Calculated properties

With PBEsol on HSE06 geometries, we obtain for a defect pair of interstitial N and a substitutional Bi dopant in diamond cubic silicon (charge +1, spin 1/2, about Cs symmetry, nucleus: Si with 4 Si at 2.36 Å, 9.56 Å from the atom with the most spin) (remark: sensitive to the k-mesh; the isotropic part lacks core polarization) an A_iso(²⁹Si) of -14.4 MHz and a ²⁹Si anisotropic HFCC A_aniso (A∥ = A_iso + 2A_aniso) of -1.99 MHz.
With PBE0-D3(BJ)/SMD//B3LYP-D4, we obtain for the aqueous cleavage of the Mo-O bond of MoO2(OH)-OMoO2OH (a cluster model of MoO3) by H2PO4⁻ (3 further explicit waters, etchant at 1 mol/L, an alternative to the lowest path found, a path on which the metal first binds the new group) (remark: this method missed its lab check; the vibrations don't confirm a saddle; the metal has fewer neighbors than in many solids, so may react far more easily than its film; the metal may hold too few waters; ωB97M-V's barriers on metals are below measured ones; forms with a further bridge, which can be much lower, were left out) an overall free-energy barrier ΔG‡ (25 °C, largest climb from the reactants or any earlier minimum) of 28.1 kJ/mol.